| Crystal | Symmetry | System | Theory | Remark | Result |
|---|---|---|---|---|---|
| (010)-oriented Al$_{5}$PAsSb$_{3}$ surface | Imm2 | 6.3 Å slab | HSE | - | theoretical band gap 0.37 eV |
| (10-10)-oriented Nb$_{6}$CN$_{2}$ surface | P-31m | 18.4 Å slab | r²SCAN | - | mean nearest-neighbour (NN) spacing 2.136 Å; film thickness (nucleus to nucleus) 16.94 Å; minimum atomic pair distance r$_{min}$ 2.000 Å |
| (110)-oriented Bi$_{2}$Ni$_{2}$HfMg surface | I-42d | 6.5 Å slab | GGA-PBEsol | doubtful | work function 4.13 eV |
| Ga$_{2}$PdPtCa | I-4m2 | Ge$_{Ga}$, 1 of 10 replaced | BEEF-vdW | doubtful: it includes the strain energy of another functional's geometry | ΔE$_{sub}$ 0.13 eV |
| Nb$_{2}$Ti$_{3}$ZrSc$_{2}$C$_{8}$ | C2/m | - | HSE | - | electronic DOS in a window of about ±0.4 eV centered on the Fermi energy 0.122 states/eV per atom; enthalpy of mixing ΔH$_{mix}$ from the Imma end members ScZr$_{2}$NbC$_{4}$ and ScTi$_{2}$NbC$_{4}$ 28.70 meV/atom |
| Y$_{6}$Sb$_{2}$As$_{3}$Te | P-1 | Sb$_{As}^{0}$ (site 1 of 2), supercell size: 36 atoms | r2SCAN+SOC | - | electronic DOS in a window of about ±0.4 eV centered on the Fermi energy 0.206 states/eV per atom |
| Cu$_{3}$MnTi$_{8}$ | P4/mmm | Cd$_{Cu}$ (site 1 of 2), 1 of 12 replaced | SevenNet-0 (machine-learned potential) | - | ΔE$_{sub}$ 0.72 eV |
| Zr3Ni4Si2 | P-62m | - | GGA-PBEsol | - | C33 218.9 GPa; C44 110.1 GPa; polycrystalline Poisson's ratio ν (Hill average) 0.321; longitudinal acoustic velocity (polycrystalline average) 6.106 km s⁻¹; polycrystalline transverse sound velocity 3.133 km s⁻¹; θ$_{D}$ from elastic constants 428.8 K |
| Sc$_{5}$SiSe$_{4}$ | I4/m | - | r²SCAN | - | a-axis lattice constant 8.668 Å; cell length c 5.451 Å; D$_{calc}$ 4.612 g/cm^3; mean nearest-neighbour (NN) spacing 2.666 Å; minimum atomic pair distance r$_{min}$ 2.605 Å |
| Cd$_{4}$MgSe$_{2}$Te$_{3}$ | R3m | - | HSE03 | - | theoretical band gap 1.04 eV |
| Ti5Mn4Cu | P4/mmm | - | SOGGA | doubtful: it includes the strain energy of another functional's geometry | formation energy per atom -0.21 eV/atom |
| InLaOSe$_{2}$ | Aem2 | Lu$_{La}$, 1 of 8 replaced | r²SCAN | - | a-axis lattice constant 13.43 Å; b-axis length 5.795 Å; cell length c 5.876 Å; average bond length at the dopant site (4 nearest neighbors) 2.212 Å; volume change per atom -1.375 % |
| Ca$_{3}$SiO | Imma | - | AM05 | - | theoretical energy gap between occupied and unoccupied states 0.000 eV |
| Al$_{2}$GaP$_{3}$ | P3m1 | V$_{P}^{0}$ (next to 3 Al and 1 Ga), supercell size: 24 atoms | r2SCAN+D3(BJ) | doubtful: the moment doesn't fit the electron count, so bands are partly filled on this k-mesh | total magnetization of the cell 0.889 μ_B; largest local magnetic moment (spin contribution) 0.059 μ_B |
| (11-20)-oriented CuNiBa$_{6}$ surface | P-31c | 7.6 Å slab | r2SCAN+rVV10 | - | specific surface energy 0.51 J/m² |
| In$_{2}$BaS$_{2}$Se$_{2}$ | Cccm | P$_{S}$, 1 of 8 replaced | MACE-MPA-0+D3(BJ) (machine-learned potential) | - | ΔE$_{sub}$ 2.22 eV |
| In$_{4}$CuY$_{5}$ | P4/mmm | - | PET-OMat-S (machine-learned potential) | - | shear modulus (VRH average) 29.23 GPa; VRH-averaged elastic modulus E 75.07 GPa; C11 87.81 GPa; C12 36.57 GPa; C13 49.31 GPa; C33 75.96 GPa |
| NaAsS$_{2}$ | C2/c | - | HSE | - | minimum atomic pair distance r$_{min}$ 2.242 Å |
| Ba2AuZn3 | Fmmm | Ga substituting for Au, 1 in 4 | GGA-PBEsol | - | electronic DOS in a window of about ±0.4 eV centered on the Fermi energy 0.681 states/eV per atom |
| Zn$_{2}$Ca$_{3}$Sr$_{2}$ | C2/m | - | OFR2 | - | theoretical band gap 0.00 eV |
| MgPb3Sn2Se6 | P3m1 | - | r2SCANh | doubtful | theoretical largest gap near E$_{F}$ 0.515 eV; theoretical energy gap between occupied and unoccupied states 0.515 eV |
| (110)-oriented Bi$_{2}$GaIn surface | I-42d | 9.2 Å slab | r²SCAN | - | E$_{vac}$ − E$_{CBM}$ 3.87 eV |
| (110)-oriented Ga$_{2}$SiSe surface | I-42d | 6.0 Å slab | r²SCAN | - | specific surface energy 0.77 J/m² |
| Ge$_{5}$SnSiC | Cm | - | GGA-PBEsol | - | volume 20.5 Å3/atom |
| V$_{10}$Ge$_{7}$ | P-31m | - | r2SCAN+SOC | - | formation energy per atom -0.36 eV/atom |
| Sc2SbBi | Pbcm | - | v2-sregTM | - | electronic DOS in a window of about ±0.4 eV centered on the Fermi energy 0.274 states/eV per atom |
| Sn$_{6}$Ge$_{2}$TeSe$_{7}$ | I4/mmm | - | SG4 | doubtful: the cell and its end members may not have kept one structure | enthalpy of mixing ΔH$_{mix}$ from the P4/mmm end members Sn$_{3}$GeTe$_{4}$ and Sn$_{3}$GeSe$_{4}$ -2.068 meV/atom |
| Zn$_{7}$MgO$_{8}$ | C2 | V$_{Zn}^{0}$ (site 1 of 4), 32-atom supercell, referenced to the pure elements | WC | doubtful: it includes the strain energy of another functional's geometry | formation energy E$_{f}$ 6.21 eV |
| (10-11)-oriented GaAg$_{2}$Ca$_{4}$ surface | R-3m | 8.8 Å slab | r2SCAN+rVV10 | - | specific surface energy 0.80 J/m² |
| kesterite Cu2ZnGeS4 | I-4 | Sc substituting for Cu (site 1 of 2), 1 in 8 | AM05 | doubtful | total magnetization of the cell 0.421 μ_B; largest local magnetic moment (spin contribution) 0.141 μ_B |
| RuSr$_{4}$O$_{6}$ | R-3c | - | r²SCAN | - | largest local magnetic moment (spin contribution) 1.498 μ_B |
| (010)-oriented Mg$_{2}$GeSiO$_{6}$ surface | P2$_{1}$/c | 10.1 Å slab | MS0 | doubtful: it includes the strain energy of another functional's geometry | specific surface energy 1.39 J/m² |